DFT results

- monoclinic Na2AcSbTe4 (P2/m), Bi_{Te} center (next to 2 Ac, 3 Na and 1 Sb), 1 of 16 replaced: r2SCAN+D3(BJ)-ATM (remark: doubtful: the cells may differ in a second way, such as a distortion that only some of them made, so their differences needn't come from the stated change) calculated widest gap near the Fermi level 1.035 eV
- orthorhombic Pt3Au (Cmmm), Ga_{Au} center, 1 of 8 replaced: PBEsol density of states within about 0.4 eV of the Fermi level 1.042 states/eV per atom
- trigonal BaSr (P-3m1), (10-10) face, 3.7-Å-thick slab: HSE06 calculated band gap 0.00 eV
- tetragonal SrLa3Au4 (P4/mmm), neutral V_{La} center (site 3 of 3), supercell of 32 atoms: r2SCAN+SOC density of states within about 0.4 eV of the Fermi level 0.734 states/eV per atom
- orthorhombic Nb5Pt (Cmmm): MACE-MPA-0 (machine-learned potential) bulk modulus 202 GPa
- monoclinic Sc5GeS5 (C2/m), Se_{S} center (site 2 of 3), 1 of 20 replaced: SevenNet-0 (machine-learned potential) substitution energy 0.39 eV
- tetragonal CsLiCdTe2 (I-4m2), Rb_{Cs} center, 1 of 9 replaced: HSE06 lattice constant a 4.660 Å, lattice constant c 15.85 Å, mean distance from the doped site to its 8 nearest neighbours 4.007 Å, change in volume per atom -0.493 %
- Ga3NP2 (R3), S substituting for P (site 2 of 2), 1 in 8: r2SCAN calculated gap between filled and empty levels 0.000 eV